First-principles data

When the point defect Al_{Zr} in ordered Hf0.5Zr0.5O2 (Pc, monoclinic) (ordered alloy) is calculated with HSE (remark: the host may rearrange around Al_Zr(+1); shallow levels aren't counted), the highest charge state in which the defect is stable is 1 e.